DFT results

Formula & Symmetry & Case & Method & Remark & ⁶⁹Ga isotropic hyperfine coupling [MHz] & Axial hyperfine coupling constant b of ⁶⁹Ga (with A∥ = a + 2b) [MHz] \\
\hline
gallium nitride & - & $\mathrm{Fe_{Ga}}$–$\mathrm{O_{N}}$ pair, charge 0, spin 2, about Cs symmetry, nucleus: Ga with 4 N at 1.90 to 1.96 Å, 3.28 Å from the atom with the most spin & r2SCAN on HSE06 geometries & the isotropic part lacks core polarization; in a test radical the isotropic part was over 25% off the all-electron value & -7.70 & 0.53 \\
β-gallium oxide & C2/m & $\mathrm{Li_{Ga}}$–$\mathrm{N_{O}}$ pair, charge +1, spin 1, on the Ga site with 4 O at a mean 1.84 Å and the O site with 3 Ga at a mean 1.91 Å, about C1 symmetry, nucleus: Ga with 4 O at 1.83 to 1.85 Å, 3.99 Å from the atom with the most spin & DFT-HSE06 & the isotropic part lacks core polarization & 5.04 & 0.70 \\